First-principles data

DFT-PBEsol run on (110) ZnTiZr4 surface (space group P4/mmm), 8.7 Å thick finished: work function Φ = 3.95 eV
hybrid DFT (HSE06) run on (100) CrV5 surface (space group Cmmm), 4.1 Å thick finished: work function Φ = 4.52 eV
DFT-PBEsol run on La5P4Sb (space group C2/m), (100) surface, 6.2 Å film finished: work function Φ = 3.05 eV
HSE03+SOC run on (010) ZnPtSr surface (space group Pnma), 6.7 Å thick finished: work function Φ = 3.19 eV
hybrid DFT (HSE06) run on MgPdF4, (010) film, about 13 Å thick ({110} on the underlying tetragonal axes), with Br for the outermost F finished: work function Φ = 7.12 eV
DFT-PBEsol run on (010) PdSeI2 surface (space group P-1), 12.7 Å thick finished: work function Φ = 5.54 eV
DFT-PBEsol run on ScGeO, (100) film, about 7 Å thick (on the ordered crystal's own axes), with Bi for the outermost Sc finished: work function Φ = 4.26 eV
hybrid DFT (HSE06) run on (110) Al5Ir4Ta surface (space group P4/mmm), 8.3 Å thick finished: work function Φ = 4.88 eV
DFT (r2SCAN) run on Ga5Au2, (001)-cut slab, ~10 Å thick, indexed on the ordered crystal's axes, outermost Au replaced by Cu finished: work function Φ = 4.26 eV
HISS run on Ta6W5Mo (space group Immm), (010) surface, 13.6 Å film finished: work function Φ = 5.06 eV
r²SCAN+rVV10 run on (11-20) Al4NiPtRu2 surface (space group R-3m), 4.2 Å thick finished: work function Φ = 4.92 eV
hybrid DFT (HSE06) run on In6GaBi2, (001) film, about 8 Å thick (on the ordered crystal's own axes), with Hg for the outermost In finished: work function Φ = 4.26 eV
DFT (r2SCAN) run on (100) InMg6Ba2 surface (space group C2/m), 5.3 Å thick finished: work function Φ = 2.76 eV
HSE12s run on (11-20) In4AuSb surface (space group R-3m), 6.9 Å thick finished: work function Φ = 4.05 eV
hybrid DFT (HSE06) run on (11-20) Sn3Ge4C surface (space group P3m1), 4.0 Å thick finished: work function Φ = 4.50 eV
DFT-PBEsol run on (100) Ba2As surface (space group I4/mmm), 7.4 Å thick finished: work function Φ = 2.54 eV